Ni2Al3 by thermal atomic layer deposition, Ni(CH2CHCH2)Cp, AlCl3, H2 (ABC sequence), on Al-terminated Ni2Al3(10-11), doses: 10 Pa for 2 s then 100 Pa for 10 s then 100 Pa for 10 s, with 5 s purges / a mean-field microkinetic model on rev-vdW-DF2 (worse than guessing on published processes) (remark: this model missed its lab check; growth from the precursor alone may be false; the model has no sink for the precursor's carbon, so any that stays limits growth; no growth of Ni2Al3, with solid C favoured; that may be false, as this functional puts deposition too far uphill) / net Al growth per cycle (100 °C): 0.00 atoms/nm² / net Ni growth per cycle (100 °C): 0.00 atoms/nm² / net Al growth per cycle (200 °C): 0.00 atoms/nm² / net Ni growth per cycle (200 °C): 0.00 atoms/nm² / net Al growth per cycle (300 °C): -0.0092 atoms/nm² / net Ni growth per cycle (300 °C): -0.0060 atoms/nm²
thermal ALD of NiAl on Al-terminated NiAl(100) from Ni(EtCp)2, then Al(CH3)3, then H2, doses: 10 Pa for 2 s then 100 Pa for 10 s then 100 Pa for 10 s, with 5 s purges / a mean-field microkinetic model on r2SCAN+rVV10//rev-vdW-DF2 (worse than guessing on published processes) (remark: this model missed its lab check; the model has no sink for the precursor's carbon, so any that stays limits growth; no growth of NiAl; that may be false, as this functional puts deposition too far uphill) / net Al growth per cycle (100 °C): 0.038 atoms/nm² / net Ni growth per cycle (100 °C): 0.038 atoms/nm²
thermal ALD cycle for RuAl on the Al-terminated (100) face of RuAl with RuF5 in the first half-cycle and AlH3(N(CH3)3) in the second, doses: 10 Pa for 2 s then 100 Pa for 10 s, with 5 s purges / a mean-field microkinetic model on optB88-vdW//rev-vdW-DF2 (worse than guessing on published processes) (remark: this model missed its lab check; some by-products' volatility is assumed; saturation is unsure, as dense layers rebuild the surface; the cycles deposit an excess of the co-reactant's metal, off the film's composition, with solid AlF3 favoured; the amount may depend on the film's assumed reach; the co-reactant alone keeps depositing its own metal; the outcome rests on a by-product's vapour pressure, which is very unsure; the cycles swing, perhaps falsely, and their mean is taken) / net Al growth per cycle (400 °C): 2600 atoms/nm² / net Ru growth per cycle (400 °C): 0.61 atoms/nm²
thermal ALD of ZrAl3 on Al-terminated D023-ZrAl3(110) from Zr(CH3O)(MeCp)2(CH3), then AlI3, then H2, doses: 10 Pa for 2 s then 100 Pa for 10 s then 100 Pa for 10 s, with 5 s purges / a mean-field microkinetic model on rev-vdW-DF2 (worse than guessing on published processes) (remark: this model missed its lab check; the model has no sink for the precursor's carbon, so any that stays limits growth; saturation is unsure, as dense layers rebuild the surface; no growth of ZrAl3, with solid ZrC favoured; that may be false, as this functional puts deposition too far uphill) / net Al growth per cycle (100 °C): -0.011 atoms/nm² / net Zr growth per cycle (100 °C): 0.00 atoms/nm² / net Al growth per cycle (200 °C): -0.027 atoms/nm² / net Zr growth per cycle (200 °C): -0.0058 atoms/nm²
thermal ALD of CuAl2 on Al/Cu-terminated θ-CuAl2(101) from [CuCl]3, then Al(CH3)2Cl, then H2, doses: 10 Pa for 2 s then 100 Pa for 10 s then 100 Pa for 10 s, with 5 s purges / a mean-field microkinetic model on rev-vdW-DF2 (worse than guessing on published processes) (remark: this model missed its lab check; growth may be false or begin too cold, as the functionals may put it too far downhill; growth from the precursor alone may be false; saturation is unsure, as dense layers rebuild the surface; self-limited growth, off the film's composition, with solid C favoured) / net Al growth per cycle (100 °C): 0.00 atoms/nm² / net Cu growth per cycle (100 °C): 7.0 atoms/nm² / net Al growth per cycle (200 °C): 0.00 atoms/nm² / net Cu growth per cycle (200 °C): 1.9 atoms/nm² / net Al growth per cycle (300 °C): 0.29 atoms/nm² / net Cu growth per cycle (300 °C): 5.4 atoms/nm²